Simulation summary

Task: estimate the r2SCAN result for AuGaTe2 (I-42d).
Answer: ΔH_f -0.27 eV per atom

Q: What does PET-OMat-S (machine-learned potential) give for Zr2N2Te (Immm) (+2% biaxial strain in the (001) plane)?
A: The volume is 20.3 Å3/atom.

Task: estimate the PBEsol+DMFT result for Y2FeC (Immm) (+1% biaxial strain in the (001) plane, other dimensions held).
Answer: calculated bandgap energy 0.00 eV

Task: estimate the rev-vdW-DF2 result for trigonal Mo2Se (No. 164) (same cell size and shape as Bi2Se).
Answer: calculated bandgap energy 0.00 eV

Task: estimate the PBE0-1/3 result for rhombohedral Bi3SbTe6 (No. 166) (at a pressure of 2 GPa).
Answer: calculated bandgap energy 1.38 eV

Q: What does r2SCAN give for tetragonal Cs2Ca2PAs (No. 99)?
A: The electron effective mass is 0.55 mₑ.

Q: What does PBEsol give for orthorhombic GaAl4N5 (No. 44)?
A: The ΔH_f is -1.32 eV per atom.

Task: estimate the r2SCAN result for orthorhombic La2MnO4 (No. 69).
Answer: ΔH_f -3.16 eV per atom

Task: estimate the mBEEF result for cubic Mg2GeSe4 (No. 227) ((001)-plane biaxial strain: -0.75%).
Answer: strain-induced change in total energy 0.674 meV per atom and average in-plane stress (σ_xx + σ_yy)/2 (tensile > 0) -0.667 GPa

Q: What does B1WC give for monoclinic Ga2SeSTe (No. 9) ([010], [001] shear strain component = +3%)?
A: The energy at which optical absorption first reaches 10 per micrometre is 3.200 eV, the reflectance at 589 nm is 20.98 %, the RI at 589 nm is 2.691, the k at 589 nm is 0.000, the RI at 193 nm is 2.338 and the k at 193 nm is 2.112.

Q: What does PBEsol give for monoclinic MgCdHg4S6 (No. 8) (uniaxially strained by -0.8% along [100])?
A: The calculated bandgap energy is 0.33 eV.

Task: estimate the PBEsol result for monoclinic Ag4NiPtSe4 (No. 8).
Answer: average distance from the Ag site to its first coordination shell 2.856 Å